DFT results

[HSE06] LaCrWO6 (space group P-31c): calculated bandgap energy = 3.70 eV
[HSE06] cubic MnV4S8 (space group F-43m): calculated bandgap energy = 1.22 eV
[HSE06] orthorhombic AgPtInO4 (space group Imma): calculated bandgap energy = 1.98 eV
[HSE06] hexagonal Na3Ca3GaP4 (space group P63mc): calculated bandgap energy = 1.50 eV
[HSE06] trigonal BaRhTeO6 (space group P312): calculated bandgap energy = 2.10 eV
[r2SCAN] cubic MnRuIrSi (space group F-43m): calculated bandgap energy = 0.00 eV
[r2SCAN] triclinic Fr2SiO2(OH)2 (space group P-1): calculated bandgap energy = 4.16 eV
[HSE06] Rb3Dy3US8 (space group R-3m) (remark: 4f levels left out): calculated bandgap energy = 2.73 eV
[HSE06] trigonal Cs2GdYS4 (space group P-3m1): calculated bandgap energy = 3.11 eV
[r2SCAN+rVV10] orthorhombic TlMnScSe3 (space group Cmcm): calculated bandgap energy = 1.47 eV
[HSE06] tetragonal NaLi2AsSe4 (space group I-42m): calculated bandgap energy = 1.76 eV
[HSE06] rhombohedral Y5Sc3Sb8 (space group R-3m): calculated bandgap energy = 0.00 eV